Computed values

## trigonal Sn3ZrSe8 (P-3m1), isolated sheet, 2 layers thick
r²SCAN+D3(BJ) results
calculated band gap: 0.57 eV